Formula & Space group & Theory & Mean distance d$_{avg}$ of the 7 nearest atoms from the Ti site [Å] \\
\hline
Ti$_{2}$Ag$_{2}$ZnF$_{14}$ & No. 12 & DFT-HSE06 & 1.940 \\